Formula	Space group	System	Theory	Remark	Result
4H-CSi	#186	vanadium on the Si site next to a C vacancy, 4H polytype, charge +2, spin 1/2, on the hexagonal site of C and the quasi-cubic site of Si, about Cs symmetry, nucleus: C with 3 Si at 1.89 to 1.90 Å and 1 V at 2.06 Å, 2.06 Å from the atom with the most spin	r²SCAN on HSE06 geometries	in a test radical the isotropic part was over 25% off the all-electron value	¹³C isotropic hyperfine parameter a_iso -17.4 MHz; axial component b of the carbon-13 hyperfine tensor (A∥ = a + 2b) 1.37 MHz
C	Fd-3m	S on C's site next to interstitial H, charge 0, spin 1/2, about Cs symmetry, nucleus: C with 3 C at 1.51 to 1.54 Å and 1 S at 1.78 Å, 1.78 Å from the atom with the most spin	PBEsol on HSE06 geometries	-	¹³C isotropic hyperfine parameter a_iso 134 MHz; axial component b of the carbon-13 hyperfine tensor (A∥ = a + 2b) 8.00 MHz; net spin within the atom's Voronoi cell 0.075 electrons